Calculated properties

Task: estimate the r2SCAN+rVV10 with HSE06 band edges result for half-Heusler YPtSb (110) on a cubic InSb (110) substrate.
Answer: VBM of the film relative to the substrate 0.746 eV and CBM of the film relative to the substrate 1.30 eV

Task: estimate the HSE06 result for In2AlP3 (I-4m2).
Answer: min[E_CB2(k) − E_CB1(k)] for k near the CBM (HSE06, up to 5 eV) 0.35 eV

Q: What does r2SCAN+rVV10 give for P-62m Pt2Ge(10-10) on I41/amd ScVO4(101)?
A: The shortest interfacial contact distance is 1.97 Å and the interface dipole is 0.884 eV.

Q: What does r2SCAN+rVV10 give for a β-Ta₂N (112̄1̄)/tetragonal TiAlN₂ (001) [rock salt (100)] junction?
A: The work of separation is 4.02 J/m^2, the shortest interfacial contact distance is 2.05 Å and the contact potential Vc is 2.64 eV.